Within r2SCAN+D3(BJ), the rhombohedral ordered Cd0.8Hg0.2S0.8Se0.2(11-20) surface in R3m, #160 (6.2 Å film) is found to have a surface energy of 0.54 J/m2.
Within LDA, the (010) surface of Ga5Ge in Cmmm (6.0 Å film) (remark: doubtful: it includes the strain energy of another functional's geometry) is found to have a surface energy of 0.82 J/m2.
Within HSEsol, the monoclinic FePdNi4(100) surface in C2/m, #12 (15.1 Å film) (remark: doubtful: it includes the strain energy of another functional's geometry) is found to have a surface energy of 2.13 J/m2.
the tetragonal MoPt(101) surface in P4/mmm, #123 (9.0 Å film) was studied in r2SCAN+SOC, where its surface energy equals 2.27 J/m2.
Within HSE06, the (11-20) surface of LaPdP in P63/mmc (8.5 Å film) (remark: doubtful: it includes the strain energy of another functional's geometry) is found to have a surface energy of 1.25 J/m2.
Within PET-OMat-S (machine-learned potential), the (101) surface of Pt5Zn4Ga in P4/mmm (11.2 Å film) is found to have a surface energy of 1.37 J/m2.
Within MACE-MPA-0 (machine-learned potential), the (11-20) surface of Ti3WAl2C2 in P3m1 (7.5 Å film) is found to have a surface energy of 2.48 J/m2.
Within LDA, the (100) surface of Ag2CuSnTe4 in I-42m (15.3 Å film) (remark: doubtful: it includes the strain energy of another functional's geometry) is found to have a surface energy of 0.60 J/m2.
the tetragonal Rh2Pt3(001) surface in I4/mmm, #139 (9.7 Å film) was studied in PBEsol, where its surface energy equals 2.13 J/m2.
the tetragonal Ru3RhAl4(100) surface in I4/mmm, #139 (8.4 Å film) was studied in LDA (remark: doubtful: it includes the strain energy of another functional's geometry), where its surface energy equals 2.80 J/m2.
Within r2SCAN+SOC, the (101) surface of Sc3Pt2In in P4/mmm (12.6 Å film) (remark: doubtful: it includes the strain energy of another functional's geometry) is found to have a surface energy of 1.52 J/m2.
The (100) surface of CuTa2O6 in P-1 (7.3 Å film) was studied in HSE06 (remark: not the ground state), where its surface energy equals 0.77 J/m2.